Simulation summary

The Sb_Pd^{0} defect (site 1 of 4) in Nb2Pd9Sb (space group No. 123) (24-atom cell, μi = μi(pure element)) was studied in r2SCAN, where its E_form equals 2.07 eV.
The Cu_Co^{0} defect in Co3Cu3S8 (space group No. 166) (28-atom cell, μi = μi(pure element)) was studied in SOGGA (remark: doubtful: it includes the strain energy of another functional's geometry), where its E_form equals 1.50 eV.
A neutral Ag vacancy in Rb2AgAsS4 (space group P-1) (32-atom cell, from the pure elements) was studied in PBEsol, where its E_form equals 1.13 eV.
Within r2SCAN, the P_i^{0} defect in LaRh2P2 (space group No. 154) (30-atom cell, μi = μi(pure element)) is found to have an E_form of 1.54 eV.
Within r²SCAN+SOC, the V_Pd^{0} defect (site 1 of 3) in Ba2SrPd9 (space group No. 12) (36-atom cell, μi = μi(pure element)) (remark: doubtful: it includes the strain energy of another functional's geometry) is found to have an E_form of 1.26 eV.
The V_As^{0} defect in Sb3AsTe3 (space group No. 12) (42-atom cell, μi = μi(pure element)) was studied in rev-vdW-DF2 (remark: doubtful: it includes the strain energy of another functional's geometry), where its E_form equals 1.43 eV.
Within mBEEF, the v_Zr^{0} defect in ZrTi2VN4 (space group No. 22) (32-atom cell, μi = μi(pure element)) (remark: doubtful: it includes the strain energy of another functional's geometry) is found to have an E_form of 3.35 eV.
A neutral Mo-on-Ta antisite in TaNbMoRh (space group F-43m) (32-atom cell, from the pure elements) was studied in AM05 (remark: doubtful: it includes the strain energy of another functional's geometry), where its E_form equals 0.98 eV.